Calculated properties

Q: What does HSE06 give for NiCr2S4 [C2/m]?
A: The calculated band gap E$_g$ is 1.58 eV.

Q: What does r²SCAN give for U2N2S [P-3m1]?
A: The reflectance at 450 nm is 24 %, the reflectance at 550 nm is 23 %, the reflectance at 633 nm is 31 % and the reflectance at 650 nm is 33 %.

Task: estimate the r²SCAN result for Mg$_2$MoPd$_9$ [P4/mmm, #123].
Answer: bulk resistivity times mean free path along the axis where the product is largest 29.1 ×10⁻¹⁶ Ω m²

Task: estimate the r²SCAN result for Y$_3$Zn$_3$Al$_2$ [Cmcm, #63].
Answer: Y-4d N(E$_F$) per eV per Y atom 1.15, Zn-3d N(E$_F$) per eV per Zn atom 0.018 and Al-3p N(E$_F$) per eV per Al atom 0.33

Task: estimate the r²SCAN result for Sc4ZrIn [Pmmm].
Answer: Re ε$_r$ at 633 nm wavelength -3.6 and imaginary part of the dielectric function at 633 nm 18

Q: What does r2SCAN+rVV10 give for Na$_3$ErBr$_6$ [C2, #5]?
A: The m* of holes at 5° from the normal to (001) is 1.2 m_e, the m$_h$ at 5° to [100] is 4.5 m_e and the m*$_h$,b is 6.4 m_e.

Task: estimate the r2SCAN+U result for SrCaV(PO$_4$)$_2$ [P$\bar{1}$, #2].
Answer: electric field gradient (EFG) V$_{zz}$ at strontium nuclei 6.09 ×10²¹ V/m², electric field gradient asymmetry η at the strontium nucleus 0.97, modulus of the strontium nuclear quadrupole coupling e²Qq/h 44.9 MHz, Sr NQR frequency ν$_{NQR}$ (highest line) 6.88 MHz, electric field gradient (EFG) V$_{zz}$ at calcium nuclei -2.41 ×10²¹ V/m² and electric field gradient asymmetry η at the calcium nucleus 0.29

Task: estimate the r²SCAN result for VMn$_2$Pd$_9$ [P4/mmm, #123].
Answer: average atomic basin volume of vanadium from Bader analysis 10.0 Å³, average atomic basin volume of manganese from Bader analysis 10.9 Å³ and average atomic basin volume of palladium from Bader analysis 16.1 Å³